First-principles data

According to PBEsol, TiPdNiSn (space group F4̄3m, #216) has a lowest zone-centre optic mode frequency (negative when imaginary) of 87.91 cm-1.